Computed values

NbCoGe [P63mc], (11-20) face, thickness t = 8.0 Å
functional: r2SCAN
average nearest-neighbor distance: 2.359 Å
distance between the top and bottom atomic planes of the slab: 6.319 Å
shortest interatomic distance d_min: 2.295 Å

YIrGe [Pnma], (0 1 0) face, thickness t = 8.5 Å
functional: HISS
vacuum work function: 3.69 eV

InAl2P3 [P3m1]
functional: r2SCANh
calculated widest band gap in the vicinity of the Fermi level: 2.060 eV
calculated HOMO-LUMO gap: 2.060 eV

Mg2Pd3Sn2 [R3m], (11-20) face, thickness t = 11.2 Å
functional: HSE06
vacuum work function: 4.28 eV

ScNi4As2 [P42/mnm], (0 0 1) face, thickness t = 7.4 Å
functional: r2SCAN
vacuum work function: 4.61 eV

IrCo7 [R-3m]
functional: SevenNet-0 (machine-learned potential)
heat of formation: 0.04 eV/atom

wurtzite aluminum nitride, Nb replacing Al, substituted fraction x = 1/24
functional: PBEsol
substitution energy E_sub: 3.99 eV

Y2RhNi3Ga4 [C222], Fe replacing Ni (4-fold site), substituted fraction x = 1/9
functional: r2SCAN
lattice constant a: 5.660 Å
cell length b: 5.682 Å
lattice constant c: 10.21 Å
⟨d⟩ from the doped site to its 4 NNs: 2.535 Å
change in average atomic volume: 0.454 %

La3Y2Au3 [Immm], (0 0 1) face, thickness t = 10.9 Å
functional: optPBE-vdW
remark: doubtful: it includes the strain energy of another functional's geometry
γ_surf: 1.35 J/m^2

Al3B4N6As [R3m]
functional: rev-vdW-DF2
remark: doubtful: it includes the strain energy of another functional's geometry
heat of formation: -0.82 eV/atom

Zr2Nb9 [C2/m]
functional: MACE-MPA-0 (machine-learned potential)
volume per atom: 19.1 Å3/atom

KClF2 [R-3m], (11-20) face, thickness t = 6.5 Å
functional: SCAN+rVV10
calculated band-gap energy: 3.73 eV